DFT results

| compound | symmetry | case | functional | result |
|---|---|---|---|---|
| AgCu7 | Pmmm | interstitial Cu | r²SCAN | binding energy of one added Cu atom -2.13 eV; volume that one added Cu atom takes up 21.3 Å³; change of the cell's net moment with one Cu atom added 0.00 μB |
| In3ZnSr | I4mm | (101) surface | r²SCAN | surface energy 0.7 J/m2 |
| Sc4SeS2 | Cmcm | - | r²SCAN+rVV10 | shear modulus 38 GPa; Young's modulus 101 GPa |
| Cr11WSi24 | F222 | - | r²SCAN | net moment 0.0 μB/atom |